Calculated properties

r2SCAN with spin-orbit coupling predicts that CsRbSn₂Bi₂ (P6̄m2, hexagonal) has an E_inv (r2SCAN, negative for inverted bands) of -0.64 eV.
r2SCAN with spin-orbit coupling gives TlSbTe₂ (R3̄m, rhombohedral) an E_inv (r2SCAN, negative for inverted bands) of -0.05 eV.
r2SCAN with spin-orbit coupling gives AcAs (Fm3̄m, cubic) an E_inv (r2SCAN, negative for inverted bands) of 0.26 eV.
r2SCAN with spin-orbit coupling predicts that NaSbTe₂ (R3̄m, rhombohedral) has an E_inv (r2SCAN, negative for inverted bands) of 0.98 eV.
r2SCAN with spin-orbit coupling predicts that Sr₂Pb (Pnma, orthorhombic) has an E_inv (r2SCAN, negative for inverted bands) of 0.29 eV.
r2SCAN with spin-orbit coupling predicts that TlAg₂GaTe₄ (I4̄, tetragonal) has an E_inv (r2SCAN, negative for inverted bands) of 0.01 eV.
r2SCAN with spin-orbit coupling gives AgIn₃As₂Se₂ (P4̄m2, tetragonal) an E_inv (r2SCAN, negative for inverted bands) of 0.08 eV.
r2SCAN with spin-orbit coupling predicts that Hf₂Ru₃As₂ (R3m, rhombohedral) has an E_inv (r2SCAN, negative for inverted bands) of -0.57 eV.
r2SCAN with spin-orbit coupling gives Li₁₀AuN₃ (Pmmm, orthorhombic) an E_inv (r2SCAN, negative for inverted bands) of 0.61 eV.
r2SCAN with spin-orbit coupling gives Na₂ZnPb (Cmcm, orthorhombic) an E_inv (r2SCAN, negative for inverted bands) of -0.01 eV.
r2SCAN with spin-orbit coupling gives HgPb₂P₂ (P3̄m1, trigonal) an E_inv (r2SCAN, negative for inverted bands) of 1.15 eV.
r2SCAN with spin-orbit coupling predicts that MgPb₂P₂ (R3̄m, rhombohedral) has an E_inv (r2SCAN, negative for inverted bands) of 0.41 eV.
r2SCAN with spin-orbit coupling predicts that Na2CdSn (P63/mmc) has an E_inv (r2SCAN, negative for inverted bands) of -0.09 eV.
r2SCAN with spin-orbit coupling gives hexagonal GeSb₂Te₄ (R3̄m, rhombohedral) an E_inv (r2SCAN, negative for inverted bands) of 0.08 eV.
r2SCAN with spin-orbit coupling gives GeAsSe (P3̄m1, trigonal) an E_inv (r2SCAN, negative for inverted bands) of -0.54 eV.
r2SCAN with spin-orbit coupling predicts that HgCoO₂ (P2/m, monoclinic) has an E_inv (r2SCAN, negative for inverted bands) of 0.66 eV.